Computed values

bare siloxane-terminated α-quartz SiO2(0001), reaction SiH(NMe2)3 → SiH(NMe2)2* + NMe2* (dissociative adsorption), computational cell spanning 1.44 nm^2 by HSE06-D3(BJ)//r2SCAN+rVV10 (remark: not checked against measurements; another bond may react more easily; may be largely strain) => reaction energy (from the separated reactants to the product) 2.87 eV
cleavage of SiHCl3* into SiHCl2* + Cl* on a TaSi2(10-12) slab terminated by Si and pre-covered by 3.9 N(CH3)2 per nm², periodic surface cell of 1.53 square nanometres by optB88-vdW//rev-vdW-DF2 (remark: not checked against measurements; the layer rearranges into a higher form than its reference, and a lower one may exist) => reaction energy (each species adsorbed separately) -0.08 eV